Compound	Space group	Functional	Remark	ΔE_mix vs. P4/mmm Pt6PbAl and P4/mmm Pt6GaAl [meV per atom]
tetragonal Pt12GaPbAl2	I4/mmm	DFT-LDA	doubtful: it includes the strain energy of another functional's geometry	11.85